First-principles data

Compound & Space group & Case & Functional & Remark & Result \\
\hline
InZnCa(10-10) surface & P-62m & film 12.6 angstroms in thickness & r2SCAN+rVV10 & - & vacuum work function 3.14 eV \\
Mo₄TaSe₁₀ & P1 & sheet, N = 2 layers & rev-vdW-DF2 & - & density of electronic states g(E) within roughly 0.2 eV on either side of the Fermi level 0.352 states/eV per atom \\
BiPd₂Sr & R-3m & neutral palladium interstitial (Pdᵢ), 32 atoms per supercell & r²SCAN & - & max. displacement of host atoms 1.203 Å \\
Al₃CuNi & R3m & neutral vacancy on the aluminum sublattice (VAl) (next to 6 Al, 3 Cu and 3 Ni), 35 atoms per supercell & r²SCAN & - & average outward displacement of the defect's nearest neighbors -0.007 Å; max. displacement of host atoms 0.058 Å \\
Ti₅RbSe₈ & C2/m & neutral vacancy on the selenium sublattice (VSe) (site 1 of 4), 28 atoms per supercell & PBEsol & doubtful: it relaxed to a cell whose proportions differ from the given one's by over 8% & density of electronic states g(E) within roughly 0.4 eV on either side of the Fermi level 0.773 states/eV per atom \\
K2TeI2Br2 & Fmmm & - & PBEsol+D3 & - & bulk modulus B_0 14 GPa \\
In2CuMnS4 & I-42m & Zn substituting for In, 1 in 8 & vdW-DF2 & doubtful: it includes the strain energy of another functional's geometry & substitutional energy -1.39 eV \\
fluorite-type CoSi₂ & - & rhodium replacing silicon (RhSi), 1/16 substitution & MACE-MPA-0 (machine-learned potential) & - & substitutional energy 0.71 eV \\